formula & system & functional & remark & relative energy with respect to the ferroelectric Pca2_1 phase [meV per formula unit] \\
\hline
tetragonal (P42/nmc) Hf0.5Zr0.5O2 with Be on 6.25% of the cation sites and compensating vacancies on 3.12% of the O sites & stress-free, one quasi-random Hf15Zr15Be2O62 cell & DFT-PBEsol & the same calculation in r2SCAN+rVV10 missed its lab check & -11.9 \\
tetragonal (P42/nmc) ZrO2 with Y on 6.25% of the cation sites, compensating vacancies on 1.56% of the O sites and uncompensated vacancies on 1.56% of the O sites & stress-free, one quasi-random Zr30Y2O62 cell & DFT-r2SCAN & the same calculation in r2SCAN+rVV10 missed its lab check & -3.5 \\
monoclinic HfO$_{2}$ (P21/c) with uncompensated O vacancies on 4.69% of O sites & stress-free, Hf32O61 cell & r²SCAN+rVV10 & not checked against measurements & -32.9 \\
P21/c-Hf$_{0.75}$Zr$_{0.25}$O$_{2}$ & stress-free, one quasi-random Hf24Zr8O64 cell & DFT-PBEsol & not checked against measurements & -58.6 \\
monoclinic HfO$_{2}$ of space group P21/c doped with Nb at a 3.12% cation-site fraction and N at a 1.56% anion-site fraction & stress-free, one quasi-random Hf31NbO63N cell & DFT (LDA) & not checked against measurements & -54.0 \\
B:HfO$_{2}$ in the non-polar Pbcn phase, with B on 6.25% of cation sites and compensating V_O on 1.56% of O sites & stress-free, one quasi-random Hf30B2O63 cell & HSE06 on r²SCAN+rVV10 geometries & not checked against measurements & 48.8 \\
tetragonal (P42/nmc) Hf$_{0.5}$Zr$_{0.5}$O$_{2}$ doped with W on 6.25% of the cation sites and charge-compensating vacancies on 3.12% of the cation sites & stress-free, one quasi-random Zr15Hf14W2O64 cell & HSE06 on r²SCAN+rVV10 geometries & the same calculation in r2SCAN+rVV10 missed its lab check; the tetragonal cell is distorted, and is tetragonal only on average & 8.3 \\
non-polar orthorhombic (Pbcn) Hf0.5Zr0.5O2 with W on 12.5% of the cation sites and compensating vacancies on 6.25% of the cation sites & stress-free, one quasi-random Zr14Hf12W4O64 cell & DFT-r2SCAN & not checked against measurements; the polar phase is strongly distorted & -11.0 \\